DFT results

## Au3Ca3Mg2 (P-31m, #162)
HISS results
density of states within about 0.4 eV of the Fermi level: 0.428 states/eV per atom

## AgBa2NRh (P4/mmm, #123), manganese replacing silver, 1 of 6 replaced
HSE06 hybrid DFT results
density of states within about 0.4 eV of the Fermi level: 0.363 states/eV per atom
spin polarisation near the Fermi level: -4.65 %
net spin moment of the cell: 5.066 μB
largest spin moment on one atom: 5.067 μB

## Hf2MnFe3 (R-3m)
HSE06 hybrid DFT results
density of states within about 0.4 eV of the Fermi level: 0.311 states/eV per atom
spin polarisation near the Fermi level: 0.34 %
largest spin moment on one atom: 3.033 μB

## AgPd3Se6 (R3, #146), neutral antisite silver on the palladium sublattice (site 1 of 3), supercell of 40 atoms
DFT (PBEsol) results
remark: doubtful
density of states within about 0.4 eV of the Fermi level: 0.458 states/eV per atom

## LaP2Rh2 (P3221, #154), neutral lanthanum self-interstitial, supercell of 30 atoms
BEEF-vdW results
density of states within about 0.4 eV of the Fermi level: 0.510 states/eV per atom

## Nb5Te4 (I4/m, #87), magnesium replacing niobium (7-fold site), 1 of 15 replaced
HSE06 hybrid DFT results
density of states within about 0.4 eV of the Fermi level: 0.224 states/eV per atom

## C2N5Zr7 (P-1, #2)
SOGGA results
density of states within about 0.4 eV of the Fermi level: 0.297 states/eV per atom

## Co3FeSc4 (I4/mmm, #139), rhodium replacing cobalt (site 1 of 2), 1 of 12 replaced
AM05 results
density of states within about 0.4 eV of the Fermi level: 0.881 states/eV per atom

## Au3Al2 (R-3m)
DFT (PBEsol) results
density of states within about 0.4 eV of the Fermi level: 0.324 states/eV per atom

## RuIn2 (P4/mmm)
DFT (PBEsol) results
density of states within about 0.4 eV of the Fermi level: 0.474 states/eV per atom

## AuLa2Rh3 (R-3m, #166), neutral antisite rhodium on the lanthanum sublattice, supercell of 24 atoms
r2SCAN meta-GGA results
density of states within about 0.4 eV of the Fermi level: 0.666 states/eV per atom

## LaNiRhSbSn (P4/nmm, #129), neutral antisite rhodium on the tin sublattice, supercell of 30 atoms
DFT (PBEsol) results
density of states within about 0.4 eV of the Fermi level: 0.709 states/eV per atom

## CoPd7 (Fm-3m), Ag substituting for Pd (next to 2 Co and 10 Pd), 1 in 28
DFT (PBEsol) results
density of states within about 0.4 eV of the Fermi level: 1.432 states/eV per atom
spin polarisation near the Fermi level: -40.96 %
net spin moment of the cell: 18.13 μB
largest spin moment on one atom: 2.197 μB

## Co3Ni5Cu2 (P3m1), Fe substituting for Co (site 3 of 3), 16.7% Fe
DFT (PBEsol) results
density of states within about 0.4 eV of the Fermi level: 1.056 states/eV per atom
spin polarisation near the Fermi level: -62.76 %
net spin moment of the cell: 17.25 μB
largest spin moment on one atom: 2.316 μB

## Cu4InPd (F-43m, #216), iron replacing copper, 1 of 16 replaced
r2SCAN meta-GGA results
density of states within about 0.4 eV of the Fermi level: 0.400 states/eV per atom
spin polarisation near the Fermi level: -16.82 %
net spin moment of the cell: 3.418 μB
largest spin moment on one atom: 3.186 μB

## Ba2NiO4 (I4/mmm, #139), neutral barium self-interstitial, supercell of 35 atoms
r2SCAN meta-GGA results
density of states within about 0.4 eV of the Fermi level: 0.449 states/eV per atom